DFT-r2SCAN gives an AsSSm(001) slab (Pnma) (terminated by As over SmS) a surface energy of 1.1 J/m².